Simulation summary

Q: What does DFT (PBEsol) give for a (110) film of HfCo (about 9 Å thick, with Fe for the outermost Hf)?
A: The workfunction is 4.60 eV.

Q: What does DFT (PBEsol) give for neutral niobium on the tantalum site (Nb$_\text{Ta}$) in ordered AgTa$_{0.5}$Nb$_{0.5}$O$_{3}$ (space group R-3) (40-atom simulation cell)?
A: The mean radial shift ⟨Δr⟩ of the defect's first neighbours (negative if inward) is -0.002 Å and the max. displacement of host atoms is 0.006 Å.

Task: estimate the r²SCAN+rVV10 result for a neutral C interstitial in Li2RhPtGa4 (space group R-3m) (32-atom cell, from the pure elements) (remark: doubtful).
Answer: energy of formation 3.23 eV

Task: estimate the MACE-MPA-0 (machine-learned potential) result for CoFeLi$_{2}$O$_{4}$ (space group C2/m) (remark: without LO-TO splitting).
Answer: top zone-centre optical mode 507 cm⁻¹

Q: What does DFT (PBEsol) give for Pt$_{2}$CoFe (space group Pmmm)?
A: The frequency of the lowest Γ-point optical mode (negative values denote imaginary frequencies) is 85.55 cm⁻¹.

Task: estimate the LDA (VWN) result for TaSe$_{4}$ (space group P4/mcc).
Answer: density of states N(E) averaged over approximately E$_{F}$ ± 0.4 eV 0.276 states/eV per atom

Q: What does DFT (PBEsol) give for the (010) surface of PtCu5 (space group Cmmm) (16.1 Å film)?
A: The calculated band gap is 0.00 eV.

Task: estimate the DFT-LDA result for a sheet of NbW3S4Se4 (space group Cm) (1 layer).
Answer: workfunction 5.75 eV

Q: What does HSE06@PBE give for the ordered Ge$_{0.25}$Si$_{0.75}$O$_{2}$ (010) surface (space group Immm) (9.1 Å thick)?
A: The calculated band gap is 4.80 eV.

Task: estimate the PBE+U result for the GaCo$_{2}$LiO$_{4}$ (010) surface (space group C2/m) (4.2 Å thick).
Answer: CBM depth below vacuum 3.71 eV

Q: What does r2SCAN meta-GGA give for a lutetium-for-lanthanum substitution (Lu$_\text{La}$) (site 2 of 2) in C-type lanthanum sesquioxide (site fraction 1/16)?
A: The unit-cell edge length a is 11.32 Å, the mean distance between the dopant and its 6 nearest neighbours is 2.285 Å and the relative change in volume per atom is -1.665 %.

Q: What does DFT (PBE) give for Li3AlGa2O6 (space group C2/m)?
A: The bulk elastic modulus is 129 GPa.

Q: What does DFT (PBE) give for a neutral O vacancy (site 1 of 6) in MgZn5O6 (space group P3m1) (36-atom cell, from the pure elements)?
A: The energy of formation is 3.74 eV.

Task: estimate the DFT (PBEsol) result for the Al$_{2}$ScInO$_{6}$ (010) surface (space group P2$_{1}$/c) (7.7 Å thick).
Answer: calculated smallest direct gap 2.376 eV

Q: What does PBE+D3 give for silver thioaluminate (AgAlS$_{2}$) (space group P3m1) (remark: doubtful: it includes the strain energy of another functional's geometry)?
A: The enthalpy of formation is -0.81 eV atom⁻¹.

Task: estimate the DFT (PBE) result for the Zr$_{2}$HfCN$_{2}$ (010) surface (space group Imm2) (9.1 Å thick) (remark: doubtful: it includes the strain energy of another functional's geometry).
Answer: E$_{surf}$ 1.49 J/m2